Calculated properties

* bare α-Al2O3(0001), surface Al atom (bonded to 3 O, and to Cl of the adsorbate; 0.5 Å above the adsorbate-free surface's top heavy atom) beside reacted SnCl4 (split into Cl3Sn (on Al and O) and Cl (on Al)), coverage 0.73 per nm²: r2SCAN on r2SCAN+rVV10 geometries (remark: other products may be lower) Bader atomic charge q(Al) in the electronic ground state 2.47 e, final-state partial charge on Al from Bader analysis, including the charge of the core hole 2.90 e